DFT results

[GFN1-xTB (tight binding)] Ga₂AlP₃ (Cm), ordered, space group Cm, 44% unlike pairs: energy relative to the Cm ordering with 39% unlike pairs = -3.735 meV atom⁻¹
[PET-OMAD-S (machine-learned potential)] Cd3SeTe2 (Cm): energy relative to the Cm ordering with 39% unlike pairs = -0.896 meV atom⁻¹